Computed values

Q: What does a collision-limit estimate on ωB97M(2)//PBE0-D3(BJ) give for the gas-phase reaction VCl2 → VCl + Cl (remark: not checked against measurements)?
A: The upper-bound log10 k(p→∞) at 200 °C, with k in s⁻¹ is -35.2, the upper-bound log10 k(p→∞) at 300 °C, with k in s⁻¹ is -26.1 and the upper-bound log10 k(p→∞) at 400 °C, with k in s⁻¹ is -19.7.